According to r2SCAN+rVV10, the etch step (*Si)GeH2Cl + H2O(g) → *SiH + GeH2Cl(OH)(g) (H2O breaking the last Ge-Si back bond) on (111)-oriented silicon in which every top surface atom carries one H atom (1.15 nm² cell) has a Ge-O distance at the transition state (a bond that the reaction forms) of 1.94 Å, a Si-H distance at the transition state (a bond that the reaction forms) of 2.06 Å, a scissile O–H bond length in the transition structure of 1.08 Å, a scissile Ge–Si bond length in the transition structure of 3.09 Å and a lower limit of the transition-state imaginary vibrational frequency of 240 cm^-1.